Crystal  Symmetry  Functional  ΔHf [eV/atom]
monoclinic strontium gallate  P21/c  DFT-r2SCAN  -2.46